F6NO2V (#65), P = 1 GPa | HSE06+D3(BJ) | theoretical band gap: 5.2 eV
AlGaIn2Se4 (#1), (001)-plane biaxial strain: +0.8% | sX-LDA | theoretical band gap: 0.6 eV
ScIn2S4 (Imma) | HISS | theoretical band gap: 0.0 eV
Au2Cu2Sn (I4mm) | DFT (r2SCAN) | theoretical band gap: 0.0 eV